DFT results

RPBE on r²SCAN+rVV10 geometries run on wurtzite AlN(0001) film sandwiched between two Pd(110) electrodes under short-circuit boundary conditions, 8 cation planes in the film, lattice mismatch taken up by straining the fcc palladium, sharp-interface monodomain model (remark: the same calculation in HSE06 missed its lab check) finished: electron injection barrier at the electrode from which the polarization points away = 3.35 eV, electron barrier height for polarization directed toward the interface = 2.53 eV, hole SBH at the interface on the tail side of the polarization vector = 0.96 eV, hole barrier height for polarization directed toward the interface = 1.78 eV
LAK ΔSCF on r²SCAN geometries run on amorphous mixed oxide of indium, gallium and zinc in the atomic proportions 1:4:1, Ga atom (with a share of the trapped electrons; neighbours O at 1.89, 1.90 and 1.93 Å; nearest metal In at 2.61 Å; 1.55 Å from the defect) at an O vacancy (charge 0; the missing O was bonded to 1 In and 2 Ga; nearest metals In at 1.1 Å, Ga at 1.5 Å, Ga at 3.2 Å, Ga at 3.3 Å and Ga at 3.4 Å) (remark: not checked against measurements; a learned potential made the glass; includes a lasting rearrangement of the glass) finished: Ga 2p core-level shift (CLS) from the mean Ga binding energy in the pristine film = 0.11 eV
r2SCAN meta-GGA run on amorphous mixed oxide of indium, gallium and zinc in the atomic proportions 3:2:1, O vacancy (charge +1; the missing O was bonded to 3 In and 1 Ga; nearest metals Ga at 1.8 Å, In at 2.3 Å, In at 2.6 Å, In at 2.7 Å and In at 3.7 Å) (remark: not checked against measurements; a learned potential made the glass; this form is never the stable one in HSE06) finished: standard deviation of the full EPR spectrum due to In, Ga and H hyperfine splittings = 96.3 mT, RMS field spread σ_B of the whole In, Ga and H EPR hyperfine pattern about its center of gravity (largest single-nucleus contribution excluded) = 63.0 mT, spin participation ratio (as a fraction of a cell of about 170 atoms) = 0.043
harmonic transition-state theory on r²SCAN+rVV10//rev-vdW-DF2 run on Pt(PF3)3* → Pt(PF3)2* + PF3* on Si-terminated PtSi(011) (b < a < c) (remark: the same calculation in rev-vdW-DF2 missed its lab check on barriers) finished: log10 k_fwd (s⁻¹) at 200 °C = 8.4, log10 k_fwd (s⁻¹) at 300 °C = 9.3, log10 k_fwd (s⁻¹) at 400 °C = 9.9, base-10 logarithm of the per-site reverse rate constant in s⁻¹ at 300 °C and unit coverages = 5.3
RPBE run on a single Cu adatom on one layer of pseudomorphic Nb on Ta(110) (remark: not checked against measurements; the added element's arrangement is assumed) finished: surface migration energy by the hopping mechanism, easiest direction = 0.243 eV
rev-vdW-DF2//PBE0-D3(BJ) run on the gas-phase reaction AlH2(CH2CHCH2) → AlH(CH2CHCH2) + H (remark: not checked against measurements) finished: reaction enthalpy Δ_rH at T = 298 K = 330.8 kJ/mol
r2SCAN meta-GGA run on a-InGaZnO4 (cooling rate 270 K/ps), Ga atom (with a share of the trapped electrons; neighbours O at 1.84, 1.96 and 1.99 Å; nearest metal Ga at 2.46 Å; 3.64 Å from the defect) at interstitial H (charge -1; as a hydroxyl; nearest metals Zn at 2.6 Å, In at 2.6 Å, In at 2.7 Å, Ga at 3.0 Å and In at 3.4 Å) (remark: such values missed their lab check; a learned potential made the glass; metals trap two of the electrons, and in HSE06 such forms are almost never as stable as charge +1) finished: ⁷¹Ga QCC (C_Q) = 22.2 MHz, EFG asymmetry parameter η = 0.23
scalar-relativistic r²SCAN run on tellurium–gold neutral-atom pair in isolation, lowest-energy state found, with respect to the isolated atoms (remark: not checked against measurements) finished: interaction energy at a separation of 1.5 Å = 35.16 eV, interaction energy at a separation of 1.6 Å = 21.46 eV, interaction energy at a separation of 1.8 Å = 6.656 eV, interaction energy at a separation of 2 Å = 0.457 eV, interaction energy at a separation of 2.2 Å = -1.912 eV, interaction energy at a separation of 2.4 Å = -2.573 eV